{"formula": "MgInAlO4", "sg": "R3m", "case": "+1% uniaxial strain along [0001]", "xc": "HSE06", "calculated energy band gap [eV]": 4.3}